## O3 S1 in P21/c, substitutional vanadium impurity at the S site, 1-in-8 replacement
r2SCAN+D3(BJ) results
unit-cell parameter a: 6.144 angstrom
cell length b: 4.149 angstrom
c-axis lattice parameter: 8.879 angstrom
doped-site bond distance d_avg, averaged over the 2 nearest neighbours: 1.634 angstrom
change in average atomic volume: 2.764 %

## Cu3 Ga6 La2 in P-62m
DFT-PBEsol results
remark: without LO-TO splitting
highest Γ-point phonon frequency: 234 cm-1

## anti-CdCl2-type Cs2O(11-20), 12.4 Å thick
DFT (LDA) results
electron affinity χ: 1.7 eV
measured: Cs2O (R-3m): electron affinity = 0.6 eV (approximate)

## Ag6 Pd2 Pt1 in C2/m
DFT-r2SCAN results
electronic DOS in a window of about ±0.4 eV centered on the Fermi energy: 0.281 states/eV per atom

## TaB2 in I41/amd, (100) surface, 9.5 Å film
DFT-r2SCAN results
surface energy: 2.5 J/m2

## Hf2 N5 Ti2 V1 in R-3m, neutral antisite Hf on the Ti sublattice (Hf_Ti), cell size N_atoms = 40
PBEsol+DMFT results
highest long-lived on-site d-electron moment in the paramagnetic (PM) phase: 0.614 μB
max. instantaneous d moment: 1.878 μB

## Co3 Ge4 Y2 Zn1 in C222, substitutional Sc impurity at the Y site (Sc_Y), 1-in-6 replacement
DFT-PBEsol results
energy of substitution: 0.6 eV

## Co3 Si1(010) in Cmcm, 3.7 Å thick
DFT-PBEsol results
remark: doubtful
net spin moment: 1.0 Bohr magnetons per atom

## C2 Hf2 Ti1(001) in C2/m, 11.7 Å thick
DFT-PBEsol results
electron work function: 2.9 eV

## Hg1 Se1 Te1 Zn1 in Pmn21
r2SCAN-L results
remark: doubtful: it includes the strain energy of another functional's geometry
formation energy per atom: -0.4 eV atom⁻¹

## Al3 F4 Ga1 S4 in P3m1
PET-MAD-S 1.6+D3(BJ) (machine-learned potential) results
arithmetic mean of the Voigt and Reuss shear moduli: 22.26 GPa
aggregate Young's modulus Y (VRH): 55.90 GPa
single-crystal elastic constant C11: 102.7 GPa
single-crystal elastic constant C12: 35.77 GPa
single-crystal elastic constant C13: 17.97 GPa
single-crystal elastic constant C33: 39.38 GPa

## Al5 Ni3 Pt1 Ru1(110) in P4mm, 8.4 Å thick
DFT-r2SCAN results
theoretical band gap: 0.0 eV

## Mn1 Nb1 Ru1 Ti1, (110) slab, ~9 Å thick
DFT-PBEsol results
unit-cell parameter a: 4.304 angstrom
cell length b: 6.087 angstrom
average nearest-neighbour interatomic distance: 2.537 angstrom
distance between the outermost atomic planes: 6.463 angstrom

## InGa3Al3Sb7 in R3m
DFT-r2SCAN results
unit-cell parameter a: 4.394 angstrom
c-axis lattice parameter: 75.33 angstrom

## scheelite GdVO4(001), 8.5 Å thick
DFT-PBEsol results
ionization potential (IP): 7.2 eV

## Ba2ZnAl2 in C2/m, Hg substituting for Zn, 1 in 7
DFT-r2SCAN results
energy of substitution: -0.3 eV